{"compound": "NaCu₂", "space_group": "Fd-3m, no. 227", "method": "DFT-PBEsol", "Poisson's ratio (Hill average)": 0.273, "longitudinal speed of sound in a polycrystal [km/s]": 4.652, "transverse speed of sound in a polycrystal [km/s]": 2.601, "elastic Debye temperature [K]": 349.0}
{"compound": "SiO₂", "space_group": "Cc, no. 9", "system": "uniaxially strained by +3% along [010]", "measured": "SiO2 (amorphous): electron mass 0.5 m_e (film, tunnelling effective mass, thermally grown thin oxide, Fowler-Nordheim tunnelling)", "method": "RPBE", "mean electron effective mass [m_e]": 0.57}
{"compound": "In₂SeS", "space_group": "P-3m1, no. 164", "method": "HSE06@PBE", "calculated band gap [eV]": 1.27}
{"compound": "HfZrS₄", "system": "2D slab, +2% in-plane uniaxial strain perpendicular to the shortest lattice vector", "method": "optB88-vdW", "ionization energy [eV]": 6.71}
{"compound": "ZrNb3O8", "space_group": "Pmm2", "method": "DFT-PBE", "volume [Å³/atom]": 19.1}
{"compound": "HfZr3", "space_group": "P63/mmc", "system": "+1.6% biaxial strain in the (0001) plane", "method": "PET-OMAD-S (machine-learned potential)", "energy relative to the unstrained cell [meV/atom]": 5.314, "mean in-plane stress, positive in tension [GPa]": 2.405}
{"compound": "PtNi2", "space_group": "C2/m", "method": "DFT (LDA)", "density of states within about 0.2 eV of the Fermi level [states/eV per atom]": 1.730, "spin polarisation near the Fermi level [%]": -65.51, "largest spin moment on one atom [μB]": 0.716}
{"compound": "Ga₃AlAs₃Sb", "space_group": "P3m1, no. 156", "method": "MACE-MPA-0 (machine-learned potential)", "elastic constant C44 [GPa]": 23.43, "Poisson's ratio (Hill average)": 0.290, "Vickers hardness (empirical estimate) [GPa]": 4.189, "longitudinal speed of sound in a polycrystal [km/s]": 4.427, "transverse speed of sound in a polycrystal [km/s]": 2.408, "elastic Debye temperature [K]": 272.5}